* tetragonal ordered CdSe0.5Te0.5 in P-4m2: DFT-PBEsol calculated minimum direct band gap 0.404 eV
* Sc2Ge2Te5 in P-3m1, +4.5% biaxial strain in the (0001) plane: DFT (LDA) calculated bandgap 0.52 eV
* trigonal Zn3SeTe2 in P3m1, +2% biaxial strain in the (0001) plane: r2SCAN+rVV10 hole conductivity effective mass (directional harmonic mean) 0.292 m0
* tetragonal HfTiCu2Ge2 in I4mm: PET-MAD-S 1.6 (machine-learned potential) mean atomic volume 15.2 A^3/atom
* GeSi2N4 in Imma: PBE0@PBE calculated bandgap 3.86 eV
* Cd2SeS in P-4m2, +1.5% biaxial strain in the (001) plane: DFT-PBEsol (remark: without LO-TO splitting) maximum zone-center phonon frequency (no LO-TO splitting) 250 cm⁻¹
* monoclinic TaW4Ge3Si7 in Cm: r2SCAN+SOC calculated bandgap 0.00 eV
* L12 Cu3Ag in Pm-3m: TPSS DOS within ~0.2 eV of EF 0.279 states/eV per atom